## a-HfO2 slab with 6.7 surface OH per nm², HfCl4 adsorbed on a full inhibitor layer of acetylacetone (enol) (bound by Hacac + OH* → C5H7O2* + H2O; 3.3 per nm²), 1.19 nm² cell
transition-state theory on r2SCAN+rVV10 results
remark: not checked against measurements; one patch of a glass that a learned potential made; the adsorbed precursor has a lower state, perhaps behind a barrier; with estimated vibrations
decadic logarithm of the molecular desorption rate constant in s⁻¹ at 150 °C: 12.8

## β-Si3N4(0001) surface with OH and NH densities of 6.0 and 6.0 nm⁻², respectively, H2O adsorbed on a full inhibitor layer of bis(dimethylamino)dimethylsilane (bound by SiMe2(NMe2)2 + H* → SiC4H12N* + C2H7N; 2.0 per nm²), 1.50 nm² cell
transition-state theory on r2SCAN+rVV10 results
remark: this method missed its lab check on layers' densities and losses; the slab has a lower form
decadic logarithm of the molecular desorption rate constant in s⁻¹ at 150 °C: 12.8